the reaction CH2C(CH2)NH* → CH2C(CH2)N* + H* on Ni/Si-terminated NiSi(010) (axes b < a < c); harmonic transition-state theory on r²SCAN+rVV10//rev-vdW-DF2 (remark: the same calculation in rev-vdW-DF2 missed its lab check on barriers); 200 °C forward rate constant, log10(k/s⁻¹) 1.3; 300 °C forward rate constant, log10(k/s⁻¹) 3.3; 400 °C forward rate constant, log10(k/s⁻¹) 4.8; log10 of the site-normalized backward rate constant in s⁻¹ at unit coverages, 300 °C 2.9
ZrSi2 (Cmcm), P trapped at a vacancy of Si, the lowest of the inequivalent Si sites, P next to 2 Si and 6 Zr, including the vacancy's formation, P taken from PH3 with release of H2, removed Si referred to the pure element; r2SCAN (remark: not checked against measurements); heat of solution without zero-point correction -0.08 eV; solution energy E$_{sol}$ including zero-point energy -0.27 eV
hydroxylated wurtzite ZnO(10-10), with 3.0 terminal OH, 3.0 bridging OH and 3.0 H2O per nm², reaction O-H* + InMe3 → O-InMe2* + CH4 (first ligand exchange), 1.34 nm² cell; r²SCAN+rVV10; ZPE(TS) − ZPE(separated reactants) -0.06 eV; zero-point vibrational energy (ZPVE) correction to the reaction energy between separated reactants and separated products 0.02 eV
zinc-blende SiGe (F-43m), B on Ge's site next to interstitial F, an ordered alloy, charge -1, spin 1/2, about Cs symmetry, nucleus: Si with 4 Ge at 2.35 to 2.40 Å, 2.35 Å from the atom with the most spin; HSE06 (remark: this charge is never the stable one; probably depends on the cell's size; the isotropic part lacks core polarization); isotropic part of the ²⁹Si hyperfine tensor -55.3 MHz; axial component b of the ²⁹Si hyperfine tensor (A∥ = a + 2b) -1.38 MHz
the gas-phase protolysis Hf(N(CH3)2)4 + CH3OH → Hf(N(CH3)2)3(CH3O) + HN(CH3)2; transition-state theory with Eckart tunneling on ωB97M-V//ωB97X-D3(BJ) (remark: this method missed its lab check on rates; overstated, as the saddle lies below the reactants); common logarithm of the high-pressure limiting rate coefficient in cm³ molecule⁻¹ s⁻¹ at 100 °C -10.0; common logarithm of the high-pressure limiting rate coefficient in cm³ molecule⁻¹ s⁻¹ at 200 °C -10.9; common logarithm of the high-pressure limiting rate coefficient in cm³ molecule⁻¹ s⁻¹ at 300 °C -11.5; common logarithm of the high-pressure limiting rate coefficient in cm³ molecule⁻¹ s⁻¹ at 400 °C -11.9
gaseous Mo(cod)(CO)4, name: tetracarbonyl(1,5-cyclooctadiene)molybdenum; G0W0@ωB97X-D3(BJ)//ωB97X-D3(BJ) (remark: not checked against measurements); BE of occupied level 25 (levels counted from the highest, degeneracies grouped) 21.9 eV; BE of occupied level 26 (levels counted from the highest, degeneracies grouped) 22.5 eV; BE of occupied level 27 (levels counted from the highest, degeneracies grouped) 24.8 eV; BE of occupied level 28 (levels counted from the highest, degeneracies grouped) 26.3 eV; BE of occupied level 29 (levels counted from the highest, degeneracies grouped) 33.9 eV
α-AlF3(01-12) at its sixfold site, ligand transfer F* + AlCl(CH3)2 → Cl* + AlF(CH3)2, which hands Cl to a top Al atom (originally bonded to 6 F; already with 2 Cl in place of as many F), 1.92 nm² cell; HSE06-D3(BJ)//r²SCAN+rVV10 (remark: not checked against measurements; the ligand ends on another atom); reaction energy from the separated reactants to the separated products 0.11 eV
amorphous InGaZnO4 with 6.9 OH per nm², band of the O-H stretch of weakly hydrogen-bonded OH bonded to Ga (one mode per cell) at the reacting site before the step O-GaMe2* + H2O → O-GaMe(OH)* + CH4 (earlier: GaMe3 binds at O-H and loses Me as CH4), 1.2 nm² cell; PBEsol (remark: one small patch, and a learned potential made the glass); average length of the bonds undergoing the stretching vibration 0.985 Å
vapor-phase conversion of MoHF$_{5}$ and SiH$_{4}$ into MoH$_{2}$F$_{4}$ and SiH$_{3}$F by exchange of ligands; transition-state theory with Eckart tunneling on PBE0-D3(BJ)//ωB97X-D3(BJ) (remark: not checked against measurements; a lower saddle may exist); common logarithm of the high-pressure limiting rate coefficient in cm³ molecule⁻¹ s⁻¹ at 100 °C -21.7; common logarithm of the high-pressure limiting rate coefficient in cm³ molecule⁻¹ s⁻¹ at 200 °C -19.9; common logarithm of the high-pressure limiting rate coefficient in cm³ molecule⁻¹ s⁻¹ at 300 °C -18.8; common logarithm of the high-pressure limiting rate coefficient in cm³ molecule⁻¹ s⁻¹ at 400 °C -17.9
non-crystalline In–Ga–Zn oxide with [In]:[Ga]:[Zn] = 4:2:3, O atom (bonded to 2 In and 2 Zn; 2.99 Å from the defect) at an O vacancy holding one H (charge -1; as H on metal; the missing O was bonded to 2 In and 2 Zn; nearest metals In at 1.7 Å, In at 2.1 Å, Zn at 2.3 Å, Zn at 2.3 Å and In at 3.2 Å); HSE06 on r²SCAN geometries (remark: such values missed their lab check; a learned potential made the glass; metals trap two of the electrons, and in HSE06 such forms are almost never as stable as charge +1); NQCC C_Q for ¹⁷O -0.67 MHz
quartz (SiO$_{2}$) (P3$_{2}$21, #154), Li$_\text{i}$–Al$_\text{Si}$, charge -1, spin 1/2, about C1 symmetry, nucleus: Li with 4 O at 1.83 to 1.96 Å, 1 Al at 2.56 Å and 1 Si at 2.62 Å, part of the defect, 3.45 Å from the atom with the most spin; PBEsol on HSE06 geometries (remark: this charge is never the stable one); ⁷Li isotropic hyperfine coupling constant 12.2 MHz; axial component b of the ⁷Li hyperfine tensor (A∥ = A$_{iso}$ + 2b) 1.52 MHz; C$_{Q}$(⁷Li) 0.07 MHz; spin-up minus spin-down electron count in the atom's Voronoi cell 0.016 electrons
diamond cubic Si (Fd-3m), Zn on Si's site next to Zn on Si's site, net spin 1 μB at charge -1 and 0 μB at charge -2; DD-r²SCAN; (1-/2-) thermodynamic transition level above the valence band edge 0.58 eV; (1-/2-) thermodynamic transition level below the conduction band edge 0.57 eV
uncoated GaN(10-10) substrate, ordered monolayer of the sulfonic acid C6H6O3S (R-SO3H → RSO3* + H*, R = phenyl, H* on a surface anion), packing density 3.04 molecules/nm², 1 per supercell; r²SCAN+rVV10 on rev-vdW-DF2 geometries (remark: this kind of calculation missed its lab check; such changes were mostly too negative); WF shift vs. uncoated substrate (flat-band vacuum-level step) -1.19 eV
Al1 N1 (P6$_{3}$mc, #186), ordered alloy with boron at a site fraction x = 1/4 on the aluminum sublattice, wurtzite-type Al$_{3}$BN$_{4}$, charge-neutral Cm cell, B ordered in full (0001) layers, (10-10)[-12-10] shear with the remaining stresses relaxed to zero; r2SCAN (remark: the cell distorts with no load, and only one orientation of that was followed; B has broken a bond, so the cell is no longer wurtzite); deformation energy (21% strain in shear) 101.4 meV per atom; deformation energy (22.8% strain in shear) 114.4 meV per atom; deformation energy (24.5% strain in shear) 127.0 meV per atom
corundum (Al$_{2}$O$_{3}$), Hf$_\text{Al}$–Hf$_\text{Al}$, most stable configuration of each charge state; HSE06 (remark: the supercell may bias an open shell's anisotropy; not checked against measurements); dE_f/dε_∥ ((001) biaxial strain, tension positive, charge state +1, E$_{F}$ = E$_{VBM}$) -557 meV/%; formation energy strain slope, uniaxial tension ∥ [100], q = +1, E$_{F}$ − E$_{VBM}$ = 0 -195 meV/%
unmodified palladium (111), ordered monolayer of the carboxylic acid C7H6O2 (R-COOH → RCOO* + ½ H2, R = phenyl), packing density 5.09 molecules/nm², 2 per supercell; BEEF-vdW on rev-vdW-DF2 geometries (remark: not checked against measurements; r2SCAN+rVV10's magnetism here may be an artefact; without spin, though the layer may be magnetic); ΔE$_{rxn}$ per molecule (vs uncoated surface + gas, negative if favourable) -0.15 eV